Q: What does PBEsol give for TlO3Cl (space group R3m)?
A: The average volume per atom is 17 Å³ per atom.